{"formula": "am-InGaZnO4", "case": "O atom (bonded to 1 Ga and 2 Zn at 1.80 to 1.98 Å), defect-free, quenched sample 8", "xc": "r2SCAN with semicore states", "remark": "such values missed their lab check; a learned potential made the glass", "quadrupole coupling C_Q of ¹⁷O [MHz]": 4.55}
{"formula": "loss of one H atom from adsorbed CH3C(CH2)NH to the Cu(111) surface, leaving CH3C(CH2)N* and H*", "xc": "rev-vdW-DF2", "remark": "not checked against measurements", "reaction energy (each species adsorbed separately) [eV]": 0.56}
{"formula": "α-Al2O3", "sg": "R-3c", "case": "Pt on Al's site, charge +1, no free-carrier scattering, 1e20 defects/cm³", "xc": "PBEsol (partly with r2SCAN force constants) + T-matrix and Boltzmann transport", "remark": "the same calculation in r2SCAN missed its lab check on dopants that give free carriers", "mean phonon-defect scattering rate from the mass change alone (2 THz) [ns⁻¹]": 6.1, "mean phonon-defect scattering rate from the mass change alone (3 THz) [ns⁻¹]": 130, "mean phonon-defect scattering rate from the mass change alone (4 THz) [ns⁻¹]": 470, "mean phonon-defect scattering rate from the mass change alone (6 THz) [ns⁻¹]": 73, "mean phonon-defect scattering rate from the mass change alone (8 THz) [ns⁻¹]": 66, "mean phonon-defect scattering rate from the mass change alone (12 THz) [ns⁻¹]": 39}
{"formula": "amorphous SiO2 with 4.1 OH per nm²", "case": "band of the bend of OH bonded to Si (mixed with the motion of the slab's own bonds; Si-O stretch of OH bonded to Si; the 2nd highest in wavenumber of 3 such; one mode per cell) at the reacting site before the step O-H* + Si(nPr)(OMe)3 → O-Si(nPr)(OMe)2* + MeOH, 1.5 nm² cell", "xc": "GGA-PBEsol", "remark": "not checked against measurements; one small patch, and a learned potential made the glass; less sure, as it couples to atoms that were held", "infrared intensity (per cell, field normal to the surface) [km/mol]": 58}
{"formula": "electron-impact ion-pair formation from gas-phase SiF2ClBr giving SiF2Br⁺ and Cl⁻", "xc": "ωB97M-V//ωB97X-D3(BJ)", "remark": "not checked against measurements", "thermochemical threshold energy at 0 K [eV]": 9.63}
{"formula": "amorphous HfO2 with 6.7 OH per nm²", "case": "reaction HfCl4 → HfCl3* + Cl* at a full inhibitor layer of ethanethiol (bound by EtSH + OH* → C2H5S* + H2O; 3.3 per nm²), 1.19 nm² cell, gas at 10 Pa", "xc": "transition-state theory on r2SCAN+rVV10", "remark": "not checked against measurements; from a constrained structure, not a true saddle; one patch of a glass that a learned potential made; the product can fall back, so it assumes a further step that takes 1 s; the top may be a constrained point on the way into the layer; with estimated vibrations", "log10 of the net rate per site in s⁻¹, ignoring competing reactions (150 °C)": -2.1, "log10 of the net rate per site in s⁻¹, ignoring competing reactions (250 °C)": -2.2, "log10 of the net rate per site in s⁻¹, ignoring competing reactions (350 °C)": -3.9}
{"formula": "a-InZnO (In:Zn = 1:1)", "case": "O atom (bonded to 1 In and 3 Zn at 1.95 to 2.11 Å), defect-free, quenched sample 4", "xc": "r2SCAN with semicore states", "remark": "such values missed their lab check; a learned potential made the glass", "quadrupole coupling C_Q of ¹⁷O [MHz]": -2.51}
{"formula": "second transition state in the aqueous cleavage of the Hf-O bond of Hf(OH)3-OHf(OH)3 (a cluster model of HfO2) by HF2⁻ with NH4⁺", "case": "3 further explicit waters, etchant at 1 mol/L, its parts already together, a path on which the metal first binds the new group; at this point: Hf-O breaks", "xc": "B3LYP-D4/C-PCM", "Hf-O distance (bond to the leaving group) [Å]": 3.301, "magnitude of the imaginary frequency [cm-1]": 126}
{"formula": "gaseous PbOCl2", "case": "name: dichlorooxolead", "xc": "B2GP-PLYP-D3(BJ)//ωB97X-D3(BJ)", "remark": "not checked against measurements; not a one-electron transition, so may not be a spectrum's first strong band", "anion vertical detachment energy [eV]": 4.81}
{"formula": "wurtzite GaN", "sg": "P63mc", "case": "interstitial Ir atom (Ir_i), in its lowest form at each charge", "xc": "r²SCAN", "remark": "not checked against measurements", "transition level above valence band (+3/+1) [eV]": 0.54, "pressure coefficient of the transition level's height above the valence band (+3/+1) [meV/GPa]": 16, "pressure coefficient of the transition level's depth below the conduction band (+3/+1) [meV/GPa]": 20}
{"formula": "H-terminated Si(110) (one H per top Si atom) with 9.6 H per nm² replaced by F", "case": "1.25 nm² cell", "xc": "r2SCAN+rVV10", "number of broken back bonds in the cell": 0.0}
{"formula": "bare Ru(0001)", "case": "reaction Hf(NMe2)4 → Hf(NMe2)3* + NMe2* (Hf(NMe2)4 = tetrakis(dimethylamido)hafnium) at a full inhibitor layer of ethanol (bound by EtOH → C2H5O* + ½ H2; 5.7 per nm²), 1.57 nm² cell, gas at 10 Pa", "xc": "transition-state theory on rev-vdW-DF2//r2SCAN+rVV10", "remark": "not checked against measurements; from a constrained structure, not a true saddle; the inhibitors move aside, over an unknown barrier; with estimated vibrations", "log10 of the rate constant of the reaction from the adsorbed state in s⁻¹ (250 °C)": -18.3}
{"formula": "Cl-doped amorphous Ga-Zn-O (one Cl_O, Ga:Zn = 1:2)", "case": "at an O site originally bonded to Ga at 1.92 Å, Zn at 1.96 Å, Zn at 1.99 Å, Zn at 2.09 Å, Fermi level at the conduction band minimum, against ½Cl2 and ½O2", "xc": "HSE06 (relaxed in HSE06)", "remark": "a learned potential made the glass; not checked against measurements; one site in one model; includes a lasting rearrangement of the glass", "formation energy (charge +1) [eV]": 1.46, "formation energy (charge -1) [eV]": 2.47}
{"formula": "Pd grown pseudomorphically on Mg(0001)", "case": "3 monolayers", "xc": "r2SCAN+rVV10", "work function [eV]": 4.91, "shortest distance from the first layer to substrate Mg [Å]": 2.62, "magnitude of the top layer's Hirshfeld spin moment per atom [μB]": 0.40, "top layer's d-band centre relative to the Fermi level [eV]": -1.56}
{"formula": "cyclo-C(CHCH3)CHCHCHCH adsorption structure on Ir(111)", "xc": "optB88-vdW//rev-vdW-DF2", "remark": "the same calculation in rev-vdW-DF2 missed its lab check on binding energies", "harmonic free energy of adsorption at 10 Pa (200 °C) [eV]": -1.95, "harmonic free energy of adsorption at 10 Pa (300 °C) [eV]": -1.63, "harmonic free energy of adsorption at 10 Pa (400 °C) [eV]": -1.32}
{"formula": "interstitial F at the coincidence interface of Si-terminated CoSi2(111) with two sheets of graphene", "case": "one solute atom per 1.10 nm², matched at 3:7 surface cells, rotated by 10.9°, graphene strained by 0.1% and 0.1%", "xc": "r2SCAN+rVV10", "remark": "the same calculation in r2SCAN missed its lab check; an idealized interface, with no sites tried inside the graphene", "Rice-Wang change in the work of separation per solute atom (negative if embrittling) (solute on the graphene fracture surface) [eV]": 2.84, "change in the work of separation per area (solute on the graphene fracture surface) [J/m²]": 0.41}
{"formula": "AlFI adsorbed on the Al/Rh-terminated RhAl(110) surface", "xc": "r2SCAN+rVV10//rev-vdW-DF2", "remark": "the same calculation in rev-vdW-DF2 missed its lab check; a pose with a barely broken bond is lower; some starts fell apart, so it may be short-lived", "formation energy (against Al(s), HF(g), HI(g) and H2(g)) [eV]": -4.46}
{"formula": "aq. reaction producing GeF(GeH3)3 + H2 from HF + GeH(GeH3)3", "case": "undissociated molecules at 1 mol/L in pure water, no explicit solvent", "xc": "DLPNO-CCSD(T)/CBS//B3LYP-D4 plus ωB97M-V/SMD solvation", "remark": "checked against only a few measurements; the continuum hydrates HF too weakly", "Gibbs energy of reaction at 25 °C [kJ/mol]": -15.6}
{"formula": "Ga–Au pair (neutral atoms, isolated)", "case": "lowest electronic state found, the interaction energy over the bare nuclei's repulsion", "xc": "scalar-relativistic r2SCAN", "remark": "not checked against measurements", "screening function (0.8 Å apart)": 0.0115, "screening function (0.9 Å apart)": 0.00792, "screening function (1 Å apart)": 0.00553, "screening function (1.1 Å apart)": 0.00385, "screening function (1.2 Å apart)": 0.00263, "screening function (1.3 Å apart)": 0.00176}
{"formula": "wurtzite AlN alloyed with Ga at 83.3% of the cation sites", "case": "stress-free, one quasi-random Ga40Al8N48 cell", "xc": "r2SCAN+rVV10", "effective coordination number of Ga": 4.0, "mean bond length of Ga [Å]": 1.943, "effective coordination number of Al": 4.0, "mean bond length of Al [Å]": 1.893, "effective coordination number of N": 4.0, "mean bond length of N [Å]": 1.934}
{"formula": "2H-WS2", "sg": "P63/mmc", "case": "interstitial Ta", "xc": "r2SCAN+rVV10 with HSE06 band edges", "remark": "a lower state may be missing; spin-orbit coupling matters here, and is left out; less sure for a partly filled d or f shell", "transition level above valence band (+2/0) [eV]": 1.15, "transition level below conduction band (+2/0) [eV]": 0.43, "transition level above valence band (0/-1) [eV]": 1.43, "transition level below conduction band (0/-1) [eV]": 0.15}
{"formula": "B3 AlAs", "case": "P atom occupying an Al lattice site (P_Al), charge +2, no free-carrier scattering, 1e20 defects/cm³", "xc": "HSE06 (partly with r2SCAN force constants) + T-matrix and Boltzmann transport", "remark": "the same calculation in r2SCAN missed its lab check on dopants that give free carriers; the defect's scattering is probably a little low", "reduction of the lattice thermal conductivity at 300 K [%]": 41, "added thermal resistivity at 300 K [m K/kW]": 6.9}
{"formula": "H_i in a-In-Ga-Zn-O (In:Ga:Zn = 2:1:1)", "case": "171-atom sample no. 8", "xc": "DD-PBE0 + transition-state theory with r2SCAN prefactors", "remark": "a learned potential made the glass; the activation energy is too high, to judge by measurements", "log10 of the defect's diffusivity in cm²/s (charge +1, at 100 °C)": -23.3, "log10 of the defect's diffusivity in cm²/s (charge +1, at 200 °C)": -18.7, "log10 of the defect's diffusivity in cm²/s (charge +1, at 300 °C)": -15.7, "log10 of the defect's diffusivity in cm²/s (charge +1, at 400 °C)": -13.6}
{"formula": "bimolecular gas-phase exchange Nb(CH3)3Cl2 + AlH3 → NbH(CH3)2Cl2 + AlH2(CH3)", "xc": "PBE0-D3(BJ)//ωB97X-D3(BJ)", "remark": "not checked against measurements", "reaction enthalpy at 298 K [kJ/mol]": -13.6}